First-principles data

crystal	space group	method	distance to the next valence band [eV]
LiMg2OsH7	No. 194	DFT (r2SCAN)	0.03